Computed values

At the r²SCAN with HSE06 band edges level, a Pb_{Bi} center in Bi₆SeO₁₂ (R3̄) (in equilibrium with the phases into which the crystal would decompose) shows a formation energy with Fermi level at valence band top (charge +1) of -0.41 eV, a formation energy with Fermi level at valence band top (charge 0) of 0.91 eV and a formation energy with Fermi level at valence band top (charge -1) of 1.80 eV.
At the r²SCAN with HSE06 band edges level, interstitial H in Cu6Zn3As4S12 (R3) (in the growth that favours it most) shows a formation energy with Fermi level at valence band top (charge +1) of 1.14 eV and a formation energy with Fermi level at valence band top (charge -1) of 2.41 eV.